First-principles data

| Crystal | Case | Functional | Theoretical largest E_g near the Fermi energy [eV] | Theoretical energy gap between occupied and unoccupied states [eV] | Total magnetization of the cell [μB] | max. atomic spin moment m_s [μB] |
|---|---|---|---|---|---|---|
| monoclinic NbAlO4 | Mn_Nb defect, 1 in 6 | DFT-HSE06 | 2.855 | 2.855 | 2 | 2.635 |